[r2SCAN+rVV10] SiO2(101) (α-cristobalite, 4.9 single silanols/nm²), band of the symmetric Si-O stretch of O bonded to two Si (mixed with the symmetric Si-O stretch of O bonded to C and Si; skeletal bend at Si bonded to four O; one mode per cell) at the reacting site after the step O-H* + Si(nPr)(OMe)3 → O-Si(OMe)3* + C3H8, 1.6 nm² surface cell (remark: the product may have lower forms): bond length averaged over the stretching bonds = 1.612 Å, k_∥ (Cartesian, interatomic, along the bond) = 26.7 eV/Å², relative contribution of the named vibration to the band = 33 %
[PBEsol] amorphous InGaZnO4 with 6.9 OH per nm², band of the O-H stretch of OH bonded to Ga (one mode per cell) at the reacting site before the step O-H* + O-SiH2(NEt2)* → (O)2SiH2* + HNEt2 (earlier: SiH2(NEt2)2 binds at O-H and loses NEt2 as HNEt2), 1.2 nm² cell (remark: not checked against measurements; one small patch, and a learned potential made the glass; rough, from few k-points): total in-plane IR intensity per cell (both components added) = 59 km/mol